Computed values

DFT (LDA) run on Ce-doped monoclinic ZrO2 (P21/c) with 6.25% of cation sites substituted, epitaxially strained to the (001) plane of the polar phase at -2% biaxial strain, in its own lowest-energy orientation, single Zr30Ce2O64 SQS (remark: not checked against measurements) finished: direction-averaged clamped-strain static permittivity = 19.4, static κ normal to the film at fixed strain, long axis out-of-plane, 2-fold axis in-plane = 16.6, mean electronic dielectric constant = 5.47, smallest principal static relative permittivity, strain-clamped = 16.4, middle principal static relative permittivity at fixed strain = 20.1, largest eigenvalue of the static dielectric tensor at fixed strain = 21.6
r2SCAN+rVV10 run on P42/nmc tetragonal ZrO2 containing 6.25% silicon on the metal sites, epitaxially strained to the (111) plane of the polar phase at 0% biaxial strain, in its own lowest-energy orientation, single Zr30Si2O64 SQS (remark: this method missed its lab check; functionals disagree widely) finished: direction-averaged clamped-strain static permittivity = 47.2, static permittivity normal to the film at fixed strain, with its fourfold axis at about 55° to the film's normal = 40.2, smallest principal static relative permittivity, strain-clamped = 19.6, middle principal static relative permittivity at fixed strain = 47.2, largest eigenvalue of the static dielectric tensor at fixed strain = 74.9